Simulation summary

formula  system  functional  distance from Ta to C (the nearest C) [Å]  stretching force constant between Ta and C (the nearest C) [eV/Å²]  distance from Ta to C (the 2nd to 3rd nearest C) [Å]  stretching force constant between Ta and C (the 2nd to 3rd nearest C) [eV/Å²]  distance from Ta to Si (the nearest Si) [Å]  stretching force constant between Ta and Si (the nearest Si) [eV/Å²]
4H-SiC  Ta_i center, 4H polytype, charge +3  r²SCAN  1.92  22.0  2.20  10.7  2.27  19.2